Simulation summary

At the r2SCAN level, CaY2Ni4In2 (space group No. 12) shows a L* of 78, a color coordinate a* of 1, a CIE b* of 0.00 and a metric chroma C*ab of 1.
At the r2SCAN level, Mg3Au2In (space group No. 26) shows an interband imaginary permittivity ε″ at 3 eV of 8.4 and an interband imaginary permittivity ε″ at 5 eV of 2.5.
At the r2SCAN level, Ho2CrO6 (space group No. 15) shows a m*_DOS (electrons) of 5.9 m₀, a CB effective density of states at room temperature of 3.6e+20 per cm³, an energy of the next conduction band above the lowest one of 0.04 eV, a valence-band hole effective mass of 2.9 m₀, a hole DOS effective mass of 7.5 m₀ and a valence-band effective DOS at room temperature of 5.2e+20 per cm³.
At the r2SCAN level, MgGaSn2 (space group No. 65) shows a mean Bader basin volume V_Bader of Mg of 7.5 Å³, a mean Bader basin volume V_Bader of Ga of 21.5 Å³ and a mean Bader basin volume V_Bader of Sn of 31.7 Å³.
At the r2SCAN level, Ta2MoCo (space group No. 225) shows a volume-normalized absorption cross section of a small nanosphere in water (400–700 nm) of 8.2 μm²/μm³ and a volume-normalized absorption cross section of a small nanosphere in water (700–1350 nm) of 3.3 μm²/μm³.
At the r2SCAN level, MnCu5Ge2 (space group No. 123) shows a normalized volume derivative of the magnetic moment, (V/M)(dM/dV) of 0.62 and a bulk modulus of elasticity of 128 GPa.
At the r2SCAN level, IrPd3Ge4 (space group Pm) shows an average Ir Bader charge of -0.72 e, an average Pd Bader charge of -0.34 e and an average Ge Bader charge of 0.43 e.
According to r2SCAN, SrCa2Au2 (space group No. 127) has a ρλ figure of merit along the worst transport axis of 23.0 ×10⁻¹⁶ Ω m².